1. GeTiSe3 (space group R-3, rhombohedral): rVV10 N(E) within ~0.2 eV of EF 0.581 states/eV per atom, spin polarisation of the electronic states near the Fermi level 47.45 %, largest atomic spin magnetic moment 0.244 μB
2. LaCuAuGe2 (100) surface (space group I-4m2, tetragonal), 10.7 Å thick: r2SCAN meta-GGA N(E) within ~0.2 eV of EF 0.375 states/eV per atom
3. Y5RuCu4, (110) slab, ~7 Å thick, outermost Cu replaced by Pd: HSE06 hybrid DFT N(E) within ~0.2 eV of EF 0.574 states/eV per atom
4. CuPtSb (space group Cmce), (001) surface, 12.9 Å film: r2SCAN meta-GGA N(E) within ~0.2 eV of EF 0.487 states/eV per atom
5. V4In2CN (10-10) surface (space group P-3m1, trigonal), 10.3 Å thick: DFT (PBEsol) N(E) within ~0.2 eV of EF 0.778 states/eV per atom, spin polarisation of the electronic states near the Fermi level 1.61 %, largest atomic spin magnetic moment 0.729 μB
6. Zr2Ru3PdSi3 (010) surface (space group Amm2, orthorhombic), 21.7 Å thick: DFT-LDA N(E) within ~0.2 eV of EF 0.588 states/eV per atom
7. Ni2AuCu (space group P4mm, tetragonal): WC N(E) within ~0.2 eV of EF 1.157 states/eV per atom, mean Fermi velocity ⟨vF⟩ 2.127 10⁵ m/s, spin polarisation of the electronic states near the Fermi level -63.94 %, largest atomic spin magnetic moment 0.523 μB
8. MgHfCuZn (space group F-43m, cubic): mBEEF N(E) within ~0.2 eV of EF 0.392 states/eV per atom, mean Fermi velocity ⟨vF⟩ 6.452 10⁵ m/s
9. Y3Ag3Si2Ge (space group P-62m): HSE06 hybrid DFT N(E) within ~0.2 eV of EF 0.096 states/eV per atom
10. Nb5TiC6 (010) surface (space group C2/m, monoclinic), 9.4 Å thick: HSE06 hybrid DFT N(E) within ~0.2 eV of EF 0.294 states/eV per atom
11. PdNi2B (space group Cmcm, orthorhombic): r2SCAN+rVV10 N(E) within ~0.2 eV of EF 0.605 states/eV per atom
12. RuNiSi, (001) slab, with a thickness of about 10 Å, orientation given in the ordered crystal's own axes: optB88-vdW N(E) within ~0.2 eV of EF 0.938 states/eV per atom